Formula & Space group & Functional & Average QTAIM atomic volume of Rb [Å^3] & Average QTAIM atomic volume of Pb [Å^3] & Average QTAIM atomic volume of Pu [Å^3] & Average QTAIM atomic volume of O [Å^3] \\
\hline
Rb2PbPuO6 & R-3m & r²SCAN & 22.7 & 16.9 & 13.0 & 14.5 \\